DFT results

compound & space group & system & method & result \\
\hline
PrRe4Si2 & Cmmm & (110) surface, ending in half a plane of Pr over Re & r2SCAN & E_surf 2.70 J m⁻² \\
Ba2Mn3As2O2 & I4/mmm, tetragonal & - & r2SCAN & atomic volume 19.7 Å³ per atom \\